| Formula | Space group | Method | Compression modulus [GPa] |
|---|---|---|---|
| YNi₄Ga₂Al | R3̄m | PBEsol | 130 |